r²SCAN predicts that Cu2BS3 (#9) has a reflectance (450 nm) of 14 %, a reflectance (550 nm) of 11 %, a reflectance (633 nm) of 7 % and a reflectance (650 nm) of 7 %.

r²SCAN gives Hf2FeRh (#123) a reflectance (450 nm) of 45 %, a reflectance (550 nm) of 46 %, a reflectance (633 nm) of 47 % and a reflectance (650 nm) of 48 %.

r²SCAN predicts that La6Rh4Pd (#121) has a reflectance (450 nm) of 51 %, a reflectance (550 nm) of 53 %, a reflectance (633 nm) of 53 % and a reflectance (650 nm) of 53 %.

r²SCAN predicts that BaSrPd (#74) has a reflectance (450 nm) of 36 %, a reflectance (550 nm) of 49 %, a reflectance (633 nm) of 52 % and a reflectance (650 nm) of 54 %.

r²SCAN predicts that Y3Pd4In2 (C2/m) has a reflectance (450 nm) of 41 %, a reflectance (550 nm) of 47 %, a reflectance (633 nm) of 56 % and a reflectance (650 nm) of 57 %.

r²SCAN predicts that CaNiAlSi2 (#119) has a reflectance (450 nm) of 44 %, a reflectance (550 nm) of 46 %, a reflectance (633 nm) of 45 % and a reflectance (650 nm) of 44 %.

r²SCAN gives Y3ZnAl3Sn2 (P-62m) a reflectance (450 nm) of 56 %, a reflectance (550 nm) of 57 %, a reflectance (633 nm) of 58 % and a reflectance (650 nm) of 58 %.

r²SCAN gives SrCa2Ir (#62) a reflectance (450 nm) of 47 %, a reflectance (550 nm) of 47 %, a reflectance (633 nm) of 52 % and a reflectance (650 nm) of 53 %.